BiKO2 (space group R-3m) by PBE+D3(BJ) (remark: without LO-TO splitting) => maximum zone-center phonon frequency (no LO-TO splitting) 395 cm⁻¹